Relaxed structures from a DFT study of interstitial H near the interface of nitrided SiO2 on the polar faces of 4H-SiC

They can include metastable forms and reference structures, such as a clean host or a free molecule. Learned potentials proposed many of the starting structures, and made any amorphous part.

A periodic cell (C83H4N13O62Si122, net moment 1 μB), relaxed in HSE06:
284
Lattice="11.0972 0 0 -0.4268 11.089 0 -0.4669 -0.38 26.8402" pbc="T T T"
Si 5.903 4.843 0.507
C 7.998 0.723 0.579
C 2.06 2.076 0.713
C 3.314 7.302 0.746
C 0.207 7.957 0.693
C 10.144 2.953 0.835
C 6.371 6.698 0.787
N 5.031 1.409 0.948
N 4.242 4.33 0.946
C 1.244 5.078 0.898
N 8.396 8.824 0.927
N 5.419 9.595 0.916
N 10.565 10.992 0.93
N 7.112 3.652 1.003
N 9.258 5.849 1.035
N 2.472 10.265 0.967
Si 9.745 1.151 1.341
Si 2.008 8.564 1.348
Si 10.064 9.312 1.326
Si 7.118 10.035 1.296
Si 1.6 0.343 1.383
Si 6.696 1.942 1.384
Si 3.796 2.629 1.368
Si 0.789 3.347 1.439
Si 8.06 7.116 1.443
Si 5.042 7.891 1.366
Si 4.157 10.785 1.394
Si 8.789 4.166 1.464
Si 2.984 5.538 1.46
Si -0.143 6.265 1.491
C 9.696 1.15 3.24
C 2.001 8.518 3.247
C 10.142 9.26 3.235
C 7.142 10.048 3.217
C 1.594 0.4 3.269
C 6.729 1.879 3.263
C 3.727 2.623 3.261
C 0.766 3.349 3.308
C 8.851 4.105 3.322
C 2.899 5.578 3.319
C -0.105 6.306 3.34
C 8.002 7.083 3.31
C 4.991 7.813 3.256
C 4.153 10.763 3.276
C 5.873 4.854 3.509
Si 6.29 0.161 3.899
Si 3.299 0.899 3.903
Si 0.314 1.623 3.901
Si 8.423 2.373 3.911
Si 5.438 3.1 3.906
Si 2.469 3.849 3.931
Si 10.568 4.576 3.937
Si 7.595 5.356 3.942
Si 4.583 6.101 3.931
Si 1.604 6.806 3.923
Si 9.709 7.56 3.929
Si 6.711 8.318 3.893
Si 3.712 9.037 3.896
Si 0.735 9.759 3.891
Si 8.852 10.504 3.869
C 6.286 0.155 5.796
C 3.299 0.895 5.795
C 0.31 1.623 5.79
C 8.423 2.367 5.799
C 5.441 3.104 5.805
C 2.458 3.85 5.811
C 10.562 4.584 5.814
C 7.577 5.343 5.827
C 4.585 6.085 5.821
C 1.598 6.808 5.81
C 9.701 7.555 5.811
C 6.706 8.299 5.793
C 3.715 9.027 5.795
C 0.737 9.754 5.786
C 8.847 10.495 5.771
Si 1.591 0.387 6.405
Si 9.7 1.125 6.403
Si 6.717 1.875 6.427
Si 3.737 2.617 6.421
Si 0.747 3.349 6.417
Si 8.848 4.099 6.418
Si 5.863 4.84 6.424
Si 2.882 5.579 6.427
Si -0.117 6.319 6.419
Si 7.992 7.069 6.434
Si 5.001 7.806 6.432
Si 2.015 8.53 6.434
Si 10.129 9.275 6.423
Si 7.139 10.015 6.418
Si 4.149 10.75 6.423
C 1.591 0.378 8.283
C 9.697 1.117 8.279
C 6.714 1.876 8.313
C 3.74 2.617 8.296
C 0.743 3.349 8.297
C 8.835 4.101 8.287
C 5.855 4.834 8.314
C 2.883 5.575 8.302
C -0.127 6.321 8.294
C 7.989 7.058 8.322
C 4.998 7.792 8.319
C 2.01 8.524 8.328
C 10.126 9.274 8.313
C 7.134 10.008 8.309
C 4.146 10.742 8.316
Si -0.11 -0.093 8.938
Si 7.993 0.642 8.938
Si 5.004 1.38 8.941
Si 2.041 2.091 8.889
Si 10.098 2.849 8.87
Si 7.137 3.606 8.939
Si 4.151 4.341 8.95
Si 1.169 5.108 8.894
Si 9.274 5.816 8.938
Si 6.277 6.559 8.947
Si 8.419 8.785 8.944
Si 5.426 9.508 8.949
Si 3.293 7.292 8.961
Si 0.297 8.034 8.956
Si 2.435 10.248 8.956
C 2.047 2.076 10.746
C 10.086 2.844 10.717
C -0.108 -0.088 10.84
C 7.992 0.642 10.831
C 4.995 1.375 10.832
C 7.141 3.607 10.831
C 1.167 5.117 10.752
C 9.274 5.809 10.837
C 6.277 6.554 10.84
C 8.418 8.788 10.834
C 5.417 9.492 10.845
C 4.149 4.339 10.854
C 3.281 7.279 10.864
C 0.28 8.026 10.861
C 2.424 10.238 10.863
Si 0.734 3.343 11.142
Si 9.711 1.152 11.438
Si 6.703 1.882 11.436
Si 8.868 4.071 11.441
Si 7.992 7.056 11.435
Si 1.589 0.403 11.499
Si 3.706 2.61 11.455
Si 5.866 4.83 11.476
Si 2.846 5.549 11.488
Si -0.12 6.285 11.49
Si 4.987 7.759 11.493
Si 1.985 8.504 11.484
Si 10.119 9.289 11.476
Si 7.123 10.007 11.45
Si 4.142 10.733 11.453
C 0.731 3.335 12.865
C 9.726 1.176 13.337
C 6.684 1.888 13.302
C 7.996 7.064 13.297
C 7.111 10.012 13.332
C 4.135 10.713 13.337
C 3.685 2.618 13.358
C 8.901 4.054 13.361
C 5.903 4.834 13.388
C 2.821 5.506 13.42
C -0.133 6.257 13.439
C 4.966 7.724 13.414
C 1.964 8.49 13.366
C 10.109 9.317 13.384
C 1.586 0.421 13.479
Si 6.255 0.162 13.925
Si 0.358 1.846 13.887
Si 8.403 2.36 13.928
Si 2.209 3.74 13.877
Si -0.374 4.387 13.896
Si 7.659 5.337 13.918
Si 3.68 8.986 13.922
Si 8.801 10.558 13.943
Si 3.328 0.89 13.976
Si 5.42 3.128 13.978
Si 9.672 7.588 13.956
Si 6.697 8.269 13.964
Si 4.547 5.96 14.05
Si 1.562 6.736 14.071
Si 0.714 9.747 14.063
C 0.737 3.305 15.177
H 6.711 8.268 15.444
O 7.933 5.467 15.532
O 3.476 8.942 15.543
O 3.625 0.961 15.593
O 8.378 2.183 15.567
O 8.546 10.738 15.578
N 6.296 0.399 15.664
N 5.371 3.088 15.736
O 4.533 5.654 15.687
N 9.487 7.789 15.669
N 1.621 6.796 15.846
N 0.729 9.427 15.808
Si 7.909 0.746 16.188
Si 5.044 1.443 16.248
H 0.724 3.275 16.265
Si 2.122 8.435 16.276
Si 8.963 6.333 16.428
Si 4.995 4.471 16.721
O 10.335 5.452 16.675
Si -0.626 8.781 16.693
Si 0.593 6.253 17.149
O 6.09 5.16 17.709
O 8.184 6.765 17.748
O 0.017 7.676 17.705
O 7.88 0.84 17.77
O 4.854 1.445 17.849
O 3.901 3.881 17.808
O 2.583 8.415 17.801
O 9.788 9.694 17.838
Si 6.84 6.334 18.523
O 1.137 5.646 18.574
Si 3.959 2.515 18.69
O 5.916 7.649 18.716
O 0.216 0.666 18.887
O 2.466 1.961 18.942
Si 9.979 10.455 19.247
Si 7.579 0.338 19.267
Si 2.426 8.841 19.334
O 5.979 10.305 19.312
O 2.016 10.403 19.34
Si 1.681 0.722 19.578
Si 5.486 8.815 19.757
O 8.517 10.767 19.778
O 7.395 5.793 19.933
O 10.091 6.125 20.042
Si 0.624 6.371 19.975
O 1.365 7.835 20.04
O 3.893 8.759 19.996
O 4.663 2.638 20.119
O 7.368 1.668 20.15
O -0.412 9.808 20.595
Si 8.762 5.47 20.733
O 8.782 3.845 20.904
O 1.429 0.826 21.187
O 6.167 8.445 21.168
Si 7.797 2.642 21.379
O 1.115 5.71 21.364
Si 5.009 2.373 21.662
O 6.374 3.222 21.944
Si 0.2 10.659 21.86
O 5.426 0.874 22.143
O 8.625 6.123 22.194
O 7.624 10.346 22.202
O 8.563 1.786 22.524
O 3.634 2.651 22.459
Si 6.62 9.14 22.537
O 10.519 0.071 22.789
O 1.239 9.878 22.835
Si 8.955 0.297 23.029
Si 1.175 5.686 22.968
O 1.506 4.137 23.29
O 7.357 8.069 23.445
O 5.364 9.707 23.372
O 6.417 5.593 23.498
Si 7.733 6.519 23.459
O 2.297 6.708 23.522
Si 5.298 0.134 23.581
Si 2.896 3.422 23.658
O -0.164 6.106 23.76
O 3.747 0.113 23.944
O 3.927 4.614 23.909
Si 2.059 10.245 24.195
Si 5.161 5.431 24.476
O 8.623 -0.011 24.6
O 4.618 6.959 24.735
O 6.152 0.838 24.786
O 8.556 6.379 24.831
Si 3.033 7.339 24.803
O 2.545 2.485 24.932
O 2.651 8.9 24.859
Si 10.084 6.006 25.133
O 1.548 0.029 25.187
O -0.089 2.046 25.246
O 8.275 2.349 25.38
Si 7.606 0.851 25.536
O 10.033 4.421 25.505
Si 1.412 1.578 25.674
O 5.598 4.529 25.733
Si 9.743 2.869 25.855
O -0.352 7.134 26.141
O 2.559 6.648 26.195
H 0.822 4.705 26.65
H 6.025 6.633 26.585

A periodic cell (C166H7N26O124Si244, charge +1), relaxed in HSE06:
567
Lattice="10.6704 11.089 0 -11.524 11.089 0 -0.4669 -0.38 26.8402" pbc="T T T"
C -3.536 11.787 0.559
C 7.559 11.793 0.559
C 3.278 7.293 0.704
C 0.202 7.943 0.695
C -9.494 13.148 0.729
C 1.602 13.15 0.73
C 2.863 18.378 0.699
C -0.218 19.038 0.677
C -0.967 2.938 0.817
C -4.758 6.515 0.765
C -1.396 14.023 0.82
C -5.203 17.609 0.772
C 1.212 5.057 0.885
N -2.725 8.783 0.912
N 8.361 8.794 0.916
N -5.692 9.564 0.893
N 5.397 9.57 0.893
N -0.555 10.967 0.919
N 10.541 10.966 0.918
N -6.523 12.459 0.948
N 4.577 12.467 0.949
C 0.798 16.141 0.877
N -1.85 5.821 1.031
N -8.647 10.248 0.961
N 2.445 10.25 0.965
N -4.441 14.683 0.998
N 6.669 14.696 0.994
N -7.333 15.371 0.999
N 3.769 15.372 0.997
N -2.325 16.917 0.977
Si -6.067 7.851 1.302
Si 5.005 7.863 1.304
Si -1.053 9.28 1.316
Si -3.995 10 1.277
Si 7.086 10.029 1.278
Si -1.796 12.204 1.33
Si 9.3 12.226 1.327
Si 1.578 19.646 1.345
Si -1.478 20.384 1.317
Si 0.763 3.331 1.444
Si 2.938 5.518 1.446
Si -3.051 7.073 1.425
Si 1.983 8.55 1.351
Si -6.959 10.752 1.386
Si 4.13 10.763 1.388
Si -9.947 11.415 1.377
Si 1.148 11.411 1.38
Si -4.856 12.967 1.372
Si 6.253 12.995 1.371
Si -7.77 13.674 1.386
Si 3.334 13.677 1.388
Si 0.344 14.413 1.449
Si 2.535 16.605 1.445
Si -2.321 4.135 1.452
Si -0.164 6.248 1.486
Si -2.785 15.125 1.491
Si -5.697 15.864 1.465
Si 5.42 15.866 1.457
Si -0.51 17.359 1.489
Si -3.557 18.237 1.474
C -6.107 7.771 3.213
C 4.99 7.773 3.214
C 1.989 8.496 3.244
C -0.974 9.237 3.224
C -3.971 10.028 3.2
C 7.124 10.031 3.201
C -1.843 12.221 3.228
C 9.255 12.222 3.227
C 1.56 19.583 3.237
C -1.401 20.325 3.22
C 0.744 3.332 3.307
C -2.268 4.086 3.316
C 2.879 5.564 3.31
C -0.123 6.287 3.334
C -3.121 7.056 3.295
C -6.959 10.731 3.267
C 4.138 10.734 3.269
C -9.949 11.467 3.262
C 1.148 11.468 3.265
C -4.817 12.941 3.258
C 6.281 12.945 3.258
C -7.814 13.678 3.275
C 3.284 13.68 3.276
C 0.318 14.421 3.307
C -2.696 15.182 3.32
C -5.672 15.916 3.321
C 5.427 15.917 3.318
C 2.453 16.653 3.307
C -0.564 17.372 3.316
C -3.545 18.14 3.306
Si 0.297 1.605 3.898
Si 2.449 3.829 3.928
Si -0.552 4.56 3.937
Si -3.542 5.328 3.937
Si 4.575 6.064 3.923
Si 1.586 6.787 3.923
Si -1.411 7.537 3.92
Si -4.401 8.296 3.875
Si 6.685 8.307 3.884
Si -7.389 9.003 3.878
Si 3.702 9.007 3.881
Si 0.718 9.737 3.888
Si -2.262 10.481 3.861
Si 8.834 10.491 3.859
Si -5.251 11.223 3.896
Si 5.844 11.233 3.896
Si -8.241 11.957 3.907
Si 2.856 11.959 3.909
Si -0.129 12.689 3.901
Si -3.123 13.428 3.911
Si 7.978 13.442 3.904
Si -6.104 14.173 3.916
Si 4.999 14.179 3.914
Si 2.028 14.917 3.929
Si -0.973 15.642 3.938
Si -3.982 16.413 3.947
Si 4.157 17.152 3.921
Si 1.166 17.876 3.919
Si -1.835 18.636 3.924
Si 0.294 20.83 3.885
C 0.297 1.606 5.785
C 2.445 3.834 5.806
C -0.551 4.568 5.811
C -3.543 5.324 5.812
C 4.577 6.063 5.803
C 1.585 6.791 5.808
C -1.412 7.537 5.802
C -4.406 8.282 5.778
C 6.692 8.282 5.78
C -7.391 9.002 5.78
C 3.708 9.003 5.782
C 0.724 9.736 5.781
C -2.264 10.479 5.762
C 8.833 10.479 5.76
C -5.251 11.225 5.79
C 5.846 11.227 5.791
C -8.237 11.961 5.795
C 2.86 11.962 5.797
C -0.13 12.696 5.786
C -3.115 13.44 5.792
C 7.982 13.439 5.792
C -6.094 14.181 5.798
C 5.003 14.182 5.797
C 2.018 14.923 5.805
C -0.978 15.658 5.807
C -3.97 16.413 5.814
C 4.15 17.152 5.801
C 1.154 17.878 5.8
C -1.839 18.625 5.799
C 0.297 20.824 5.777
Si 0.733 3.335 6.415
Si -2.266 4.084 6.413
Si 2.872 5.563 6.423
Si -0.131 6.304 6.417
Si -3.121 7.049 6.426
Si -6.105 7.783 6.425
Si 4.989 7.784 6.427
Si 2.004 8.512 6.43
Si -0.982 9.257 6.419
Si -3.971 9.997 6.414
Si 7.126 10.001 6.414
Si -6.96 10.727 6.42
Si 4.138 10.729 6.421
Si -9.946 11.459 6.404
Si 1.152 11.457 6.406
Si -1.836 12.195 6.402
Si 9.261 12.199 6.4
Si -4.822 12.946 6.425
Si 6.278 12.949 6.424
Si -7.8 13.688 6.419
Si 3.3 13.688 6.419
Si 0.308 14.422 6.416
Si -2.693 15.172 6.416
Si -5.678 15.911 6.432
Si 5.423 15.912 6.429
Si 2.448 16.651 6.421
Si -0.558 17.392 6.419
Si -3.549 18.139 6.428
Si 1.578 19.602 6.427
Si -1.408 20.349 6.418
C -1.41 1.103 8.274
C 0.735 3.337 8.293
C -2.272 4.089 8.281
C -5.251 4.822 8.313
C 2.877 5.562 8.297
C -0.135 6.309 8.29
C -3.118 7.045 8.314
C -6.107 7.778 8.312
C 4.99 7.778 8.313
C -9.094 8.511 8.32
C 2.004 8.512 8.324
C -0.98 9.261 8.308
C -3.972 9.994 8.303
C 7.125 9.995 8.303
C -6.96 10.726 8.312
C 4.137 10.727 8.313
C -9.942 11.453 8.28
C 1.155 11.454 8.281
C -1.836 12.192 8.275
C -4.819 12.951 8.309
C 6.277 12.952 8.309
C -7.792 13.692 8.292
C 3.305 13.693 8.292
C 0.307 14.426 8.291
C -2.699 15.178 8.281
C -5.678 15.91 8.314
C 2.449 16.652 8.294
C -0.562 17.398 8.288
C -3.545 18.134 8.313
C -1.407 20.349 8.306
Si -1.006 2.838 8.866
Si -3.968 3.593 8.938
Si 1.162 5.097 8.891
Si -1.831 5.805 8.935
Si -4.826 6.547 8.946
Si -2.686 8.772 8.942
Si 8.411 8.774 8.941
Si -5.679 9.495 8.948
Si 5.418 9.496 8.949
Si -11.642 10.984 8.936
Si -0.544 10.983 8.937
Si -3.539 11.717 8.936
Si 7.558 11.719 8.935
Si -6.529 12.455 8.941
Si 4.569 12.455 8.941
Si -9.49 13.167 8.888
Si 1.608 13.167 8.888
Si -1.433 13.926 8.867
Si -4.395 14.681 8.939
Si 0.736 16.185 8.89
Si -2.258 16.894 8.935
Si -5.254 17.636 8.947
Si -7.81 7.279 8.958
Si 3.286 7.279 8.96
Si 0.29 8.022 8.954
Si -8.669 10.235 8.955
Si 2.428 10.235 8.957
Si -7.382 15.416 8.952
Si 3.716 15.416 8.95
Si -0.136 19.111 8.953
C -1.013 2.835 10.712
C 1.165 5.109 10.749
C -9.479 13.156 10.745
C 1.618 13.156 10.745
C -1.44 13.925 10.711
C 0.738 16.198 10.747
C -3.96 3.598 10.828
C -1.826 5.801 10.833
C -4.823 6.546 10.838
C -2.684 8.781 10.832
C -5.685 9.484 10.845
C 5.412 9.484 10.845
C -11.634 10.993 10.836
C -0.536 10.993 10.838
C -3.537 11.723 10.829
C 7.56 11.723 10.828
C -6.533 12.456 10.831
C 4.564 12.456 10.832
C -4.386 14.687 10.828
C -2.253 16.891 10.831
C -5.25 17.634 10.838
C -3.111 19.87 10.83
C -7.819 7.271 10.86
C 3.279 7.27 10.862
C 0.278 8.018 10.859
C -8.675 10.229 10.862
C 2.422 10.23 10.864
C -7.378 15.418 10.856
C 3.719 15.419 10.855
C -0.149 19.107 10.856
Si 0.732 3.335 11.14
Si 0.304 14.424 11.14
Si -1.389 1.145 11.434
Si -2.232 4.064 11.436
Si -3.108 7.049 11.434
Si -1.816 12.234 11.435
Si -4.826 12.963 11.439
Si 6.272 12.964 11.438
Si -2.659 15.154 11.436
Si -3.535 18.138 11.433
Si -5.233 4.823 11.478
Si 2.843 5.541 11.491
Si -0.122 6.277 11.489
Si -6.112 7.752 11.492
Si 4.984 7.752 11.493
Si -9.114 8.496 11.483
Si 1.983 8.496 11.486
Si -0.981 9.282 11.475
Si -3.98 10.001 11.453
Si 7.118 10.001 11.452
Si -6.959 10.727 11.459
Si 4.138 10.727 11.46
Si -9.935 11.485 11.501
Si 1.162 11.485 11.502
Si -7.821 13.69 11.461
Si 3.277 13.691 11.46
Si -5.66 15.912 11.478
Si 2.417 16.63 11.489
Si -0.548 17.366 11.487
Si -1.407 20.371 11.473
C 0.733 3.33 12.862
C 0.306 14.419 12.862
C -1.371 1.173 13.329
C -3.099 7.061 13.296
C -3.99 10.012 13.336
C 7.108 10.012 13.334
C -6.962 10.714 13.347
C 4.135 10.714 13.348
C -1.798 12.262 13.33
C -4.842 12.976 13.305
C 6.256 12.976 13.305
C -3.526 18.15 13.295
C -2.194 4.05 13.351
C -5.191 4.833 13.39
C 2.823 5.503 13.426
C -0.129 6.253 13.439
C -6.13 7.722 13.411
C 4.967 7.723 13.412
C -9.131 8.486 13.365
C 1.966 8.486 13.368
C -0.987 9.315 13.382
C -7.837 13.703 13.367
C 3.26 13.704 13.366
C -2.621 15.141 13.35
C -5.619 15.922 13.39
C 2.397 16.592 13.423
C -0.556 17.342 13.436
C -1.414 20.404 13.378
C -9.933 11.508 13.486
C 1.164 11.508 13.487
Si 0.357 1.842 13.886
Si -2.692 2.359 13.92
Si 2.209 3.737 13.879
Si -0.374 4.383 13.891
Si -3.431 5.334 13.919
Si -7.415 8.985 13.921
Si 3.682 8.984 13.924
Si -2.297 10.557 13.94
Si 8.801 10.556 13.938
Si -5.271 11.253 13.941
Si 5.827 11.253 13.94
Si -0.07 12.931 13.886
Si -3.119 13.449 13.919
Si 1.782 14.826 13.878
Si -0.8 15.473 13.89
Si -3.859 16.423 13.917
Si -1.847 18.675 13.95
Si -1.42 7.585 13.953
Si -4.399 8.266 13.964
Si 6.699 8.267 13.963
Si -8.191 11.98 14
Si 2.907 11.981 14
Si -6.104 14.219 13.987
Si 4.994 14.219 13.986
Si -6.546 5.962 14.052
Si 4.551 5.963 14.053
Si 1.566 6.735 14.081
Si -10.381 9.746 14.06
Si 0.717 9.745 14.063
Si 1.139 17.825 14.075
C 0.732 3.3 15.175
C 0.307 14.39 15.174
H -4.386 8.262 15.444
H 6.714 8.264 15.443
O -3.13 5.458 15.529
O -7.614 8.946 15.542
O 3.484 8.945 15.545
O -3.562 16.548 15.528
O -2.708 2.19 15.558
O -2.551 10.744 15.572
O 8.548 10.74 15.571
O -7.884 12.064 15.622
O 3.214 12.064 15.622
O -3.137 13.284 15.557
O 4.554 5.677 15.693
N -1.588 7.781 15.665
N -5.226 11.507 15.682
N 5.873 11.505 15.681
N -6.152 14.198 15.747
N 4.948 14.196 15.747
O 4.123 16.763 15.691
N -2.017 18.871 15.662
N 0.736 9.431 15.807
N 0.307 20.52 15.803
N 1.635 6.802 15.858
N 1.207 17.892 15.851
Si -3.605 11.85 16.183
Si 7.494 11.845 16.183
H 0.716 3.271 16.262
Si -8.969 8.446 16.277
Si 2.13 8.444 16.282
Si -6.469 12.561 16.286
Si 4.63 12.559 16.285
H 0.291 14.361 16.262
Si -2.098 6.323 16.424
Si -2.528 17.413 16.42
O -0.727 5.449 16.691
Si -0.615 8.779 16.692
Si -6.506 15.588 16.732
Si 4.592 15.587 16.73
O -1.157 16.537 16.682
Si -1.044 19.869 16.689
Si 0.616 6.264 17.175
Si 0.187 17.352 17.162
O -4.965 5.18 17.703
O -2.861 6.767 17.747
O 0.033 7.689 17.717
O -5.391 16.266 17.707
O -3.286 17.854 17.747
O -0.396 18.774 17.712
O 2.583 8.448 17.81
O -8.519 8.452 17.805
O -1.311 9.701 17.823
O -3.61 11.963 17.762
O 7.489 11.95 17.762
O -7.59 15.026 17.841
O 3.51 15.022 17.842
O -1.736 20.788 17.823
O -6.621 12.611 17.902
O 4.481 12.607 17.901
Si -4.206 6.344 18.52
Si -4.631 17.433 18.52
O 1.164 5.664 18.603
O 0.737 16.75 18.587
O -5.116 7.672 18.698
O 5.982 7.67 18.703
O 0.29 0.66 18.829
O -0.132 11.748 18.827
Si -7.521 13.68 18.753
Si 3.581 13.675 18.753
O -9.004 13.084 18.966
O 2.098 13.081 18.966
Si -1.073 10.48 19.213
Si -1.5 21.566 19.214
Si -8.624 8.865 19.345
O -5.057 10.336 19.311
O 6.04 10.332 19.321
Si -3.894 11.47 19.261
Si 7.204 11.463 19.264
Si 2.473 8.86 19.35
O -9.017 10.431 19.391
O 2.084 10.427 19.393
Si -9.797 11.838 19.572
Si 1.306 11.835 19.572
Si -5.553 8.838 19.732
Si 5.544 8.833 19.74
O -2.513 10.846 19.773
O 8.583 10.834 19.775
O -3.641 5.799 19.925
O -4.062 16.893 19.927
Si 0.693 6.38 20.022
O -7.143 8.774 19.966
O 3.954 8.767 19.974
Si 0.276 17.467 20.005
O -0.941 6.205 20.123
O 1.436 7.841 20.081
O -4.105 12.811 20.134
O 6.999 12.807 20.132
O -1.357 17.291 20.134
O 1.011 18.93 20.074
O -6.9 13.879 20.225
O 4.204 13.872 20.223
O -0.372 9.829 20.563
O -0.796 20.916 20.562
Si -2.278 5.504 20.744
Si -2.7 16.593 20.744
O -2.157 3.876 20.851
O -2.585 14.967 20.855
O -4.884 8.466 21.146
O 6.214 8.455 21.154
O -10.107 11.971 21.171
O 0.995 11.969 21.17
Si -3.164 2.695 21.328
Si -3.6 13.789 21.329
O 1.205 5.675 21.396
O 0.815 16.747 21.363
Si -6.387 13.702 21.741
Si 4.722 13.686 21.736
Si -10.881 10.691 21.827
Si 0.215 10.693 21.827
O -4.967 14.471 21.888
O 6.137 14.459 21.889
O -2.517 6.106 22.216
O -3.474 10.416 22.163
O 7.624 10.406 22.166
O 5.03 12.148 22.165
O -6.077 12.166 22.173
O -2.943 17.194 22.221
O -2.44 1.827 22.493
Si -4.475 9.206 22.501
Si 6.62 9.202 22.507
O -2.877 12.926 22.499
O -0.561 0.048 22.784
O -9.826 9.93 22.797
O 1.264 9.93 22.802
O -0.987 11.156 22.777
O -7.51 14.217 22.768
O 3.599 14.19 22.767
Si 1.312 5.786 22.998
Si -2.544 11.422 22.999
Si 8.554 11.414 23.004
Si 0.922 16.852 22.96
O -5.749 9.819 23.275
O 5.344 9.81 23.281
O -3.741 8.149 23.429
O 7.355 8.145 23.443
O 1.865 4.379 23.536
Si -3.35 6.599 23.484
O 2.362 6.922 23.459
Si -6.226 11.329 23.547
Si 4.871 11.323 23.546
O 1.448 15.445 23.51
Si -3.779 17.687 23.484
O 1.937 18.001 23.453
O -4.685 5.705 23.685
O -5.102 16.785 23.71
O -0.481 17.166 23.705
O -0.07 6.115 23.758
O -7.783 11.301 23.89
O 3.311 11.305 23.881
Si 3.205 3.666 24.044
Si 2.793 14.744 24.035
Si -9.055 10.364 24.159
Si 2.041 10.367 24.158
O -2.892 11.118 24.571
O 8.196 11.105 24.572
O -6.502 7.32 24.702
O 4.595 7.314 24.72
O 4.219 4.678 24.805
Si -5.789 5.868 24.838
O -2.442 6.535 24.799
Si -8.096 7.525 24.796
Si 2.996 7.53 24.803
O -5.374 11.967 24.793
O 5.719 11.961 24.792
O 3.784 15.777 24.782
O -2.845 17.615 24.796
Si 5.305 5.865 24.852
O -8.542 9.051 24.926
O 2.566 9.062 24.932
Si -0.96 6.049 25.105
O -10.001 11.231 25.133
O 1.092 11.242 25.127
O -8.869 13.636 25.077
O 2.238 13.64 25.082
Si -1.341 17.149 25.05
O -0.043 2.17 25.231
O -0.453 13.298 25.229
O -2.815 2.365 25.366
O -3.24 13.462 25.371
O -1.113 4.473 25.489
Si -3.915 11.954 25.519
Si 7.181 11.957 25.517
O -1.574 15.593 25.539
Si 1.435 1.661 25.688
Si 1.02 12.756 25.691
Si -1.355 2.914 25.839
Si -1.778 13.997 25.841
O 2.538 6.721 26.142
O -0.294 7.14 26.145
O 2.114 17.805 26.136
O -0.714 18.223 26.123
O -4.979 5.873 26.229
O -5.378 16.968 26.24
H 0.784 4.683 26.636
H 0.382 15.77 26.629
H -2.861 16.507 26.795
